Computed values

Compound	System	Theory	Remark	¹⁷O quadrupolar coupling constant C_Q [MHz]
amorphous InGaZnO4	O atom (bonded to 1 In, 1 Ga and 2 Zn; 3.28 Å from the defect) at an O vacancy (charge +2; the missing O was bonded to 1 Ga and 2 Zn; nearest metals Zn at 2.6 Å, Zn at 2.8 Å, Zn at 2.9 Å, Ga at 2.9 Å and Ga at 3.5 Å)	HSE06 on r²SCAN geometries	such values missed their lab check; a learned potential made the glass	1.07